Within r²SCAN, Co31Pt9Cu6Ge2 (space group P3m1, trigonal) is found to have a formation energy of -0.07 eV per atom.

Within r²SCAN, Zr2TlB3 (space group P-3m1) is found to have a formation energy of -0.77 eV per atom.